## Zr10C9 (C2/c)
r²SCAN results
remark: metallic, and in good metals electrons carry most of the heat
bulk/shear modulus ratio: 1.31
longitudinal sound velocity: 8.04 km/s
shear sound velocity: 4.94 km/s
Debye sound velocity vD: 5.45 km/s
characteristic Debye temperature Θ: 676 K
κL,min: 1.7 W m-1 K-1

## C34H22N6O14Zn4 (P-1)
r2SCAN+rVV10 results
elastic tensor component C45: 7.2 GPa
elastic tensor component C46: -4.0 GPa
elastic tensor component C56: -6.5 GPa

## Ag2BiSnSe4 (R3m)
r²SCAN results
computed bandgap energy: 0.0 eV

## Ti6WAl5 (Cmmm)
r²SCAN results
3d-projected local density of states at the Fermi level per eV per titanium atom: 1.33
5d-projected local density of states at the Fermi level per eV per tungsten atom: 0.50
3p-projected local density of states at the Fermi level per eV per aluminum atom: 0.22

## C12H14N2O (P21)
r2SCAN+rVV10 results
volume per atom: 9 Å³ per atom

## Bi2Cu2HfO4Se2 (I4/mmm)
r2SCAN shifted to the HSE06 gap+SOC results
computed absorption onset relative to the band gap: 0.33 eV
direct optical absorption onset E_onset at 10 μm⁻¹: 1.83 eV
direct contribution to the absorption coefficient at 589 nm: 34 per μm
theoretical maximum power conversion efficiency of a 0.5 μm thick solar cell from direct absorption: 21.7 %

## GaSnON (Pca21)
r2SCAN+rVV10 shifted to the HSE06 gap results
index of refraction for a-polarized light (589 nm): 2.49
b-axis refractive index at 589 nm: 2.48
refractive index along the c axis at 589 nm: 2.49

## Cs6RaI8 (R-3)
r2SCAN+rVV10 results
formation enthalpy: -1.8 eV/atom

## Sc2V2O7 (Fd-3m)
r2SCAN+U results
rate of change of the band gap with pressure: -3.2 meV/GPa
computed band gap volume deformation potential: 0.71 eV
computed volume deformation potential of the minimum direct band gap: -1.25 eV
log-log slope of magnetic moment versus volume: 0.42
inverse volume compressibility: 223 GPa

## ordered ThTa0.5Nb0.5N3 (P21/c)
r²SCAN results
formation enthalpy: -1.6 eV/atom

## RhCu6Au (P4/mmm)
r²SCAN results
formation enthalpy: 0.0 eV/atom

## Hf4GaC3 (P63/mmc)
r²SCAN results
formation enthalpy: -1.0 eV/atom